DFT results

DFT-r2SCAN run on Ca3VN3 (Cmcm) finished: bulk modulus K = 94 GPa
DFT-r2SCAN run on MnFeZnN (manganese iron zinc nitride) (R3m) finished: distance between the nearest iron and nitrogen atoms = 1.99 Å, distance between the nearest manganese and nitrogen atoms = 2.01 Å, distance between the nearest iron and zinc atoms = 2.68 Å